rhombohedral RhPd4(10-11) (R-3m), thickness t = 4.7 Å | HSE06 (remark: doubtful: it includes the strain energy of another functional's geometry) | surface energy 1.66 J/m²
MgBi4O8 (P-1), neutral Bi vacancy (site 1 of 3), 26-atom cell, from the pure elements | r2SCAN | defect formation energy 6.04 eV
YRhZn4 (F-43m), Sc substituting for Y, 1 in 4 | PBEsol+DMFT | largest lasting moment of a d shell in the paramagnet 0.000 μB | largest instantaneous moment of a d shell 1.120 μB
W3RuIr2 (P4/mmm), (101) surface, 10.7 Å film | HSE12s | work function 4.58 eV
orthorhombic Ta2NbP(010) (Cmcm), thickness t = 4.8 Å | HSE06 | work function 4.33 eV
trigonal Bi3TeS2 (P-3m1), neutral S vacancy (6-fold site), periodic cell with 48 atoms | r2SCAN+D3(BJ) | mean outward shift of the defect site's first shell of neighbours -0.096 Å | largest shift of a host atom 0.250 Å
orthorhombic CoFeNiO4 (Imma) | r2SCAN+rVV10 | largest spin moment on one atom 3.784 μB
cubic LaNiBi(110) (F-43m), thickness t = 7.0 Å | PBEsol | work function 3.45 eV
BaMgAu (P-6m2), Sr substituting for Ba, 1 in 8 | r2SCAN | lattice constant a 4.759 Å | lattice constant c 4.751 Å | mean distance from the doped site to its 12 nearest neighbours 3.581 Å | change in volume per atom -1.477 %
monoclinic MgAl2Se2Te2 (C2) | LDA | volume 27.6 Å³ per atom
Sr4Nb3O10 (I4/mmm), neutral Nb vacancy (site 1 of 2), 34-atom cell, from the pure elements | r2SCAN | defect formation energy 2.35 eV
AgSn2InTe4 (P2/m), neutral Sn-on-Te antisite (next to 1 Ag, 2 In and 3 Sn), 32-atom cell, from the pure elements | r2SCAN+SOC (remark: doubtful: it includes the strain energy of another functional's geometry) | defect formation energy 0.97 eV